DFT results

We ran PET-MAD-S 1.6 (machine-learned potential) on PbCuSeF (P4/nmm) and found that its V/N is 18.5 Å^3/atom. We ran EAM (force field) on MoAl3 (P63/mmc) and found that its arithmetic mean of the Voigt and Reuss shear moduli is 23.19 GPa, its VRH Young's modulus is 62.40 GPa, its elastic stiffness coefficient c11 is 112.5 GPa, its elastic stiffness coefficient c12 is 55.39 GPa, its elastic stiffness coefficient c13 is 36.32 GPa and its elastic stiffness coefficient c33 is 124.2 GPa.